Simulation summary

| Formula | Symmetry | System | Theory | Calculated band gap [eV] | measured |
|---|---|---|---|---|---|
| Hg₂CdTe₃ | Cm | - | PBEsol | 0.00 | - |
| HfSi₃C₄ | P3m1 | at 1.5 GPa | HSE06 | 1.60 | - |
| cadmium monosulfide | P6₃mc | in the CdSe lattice | HSE06@PBE | 1.69 | unstrained CdS (wurtzite, P63mc): band gap 2.41 eV (direct) |
| PtZrSi | Pnma | +2.25% shear deformation between [100] and [001] | HSE06 | 0.00 | - |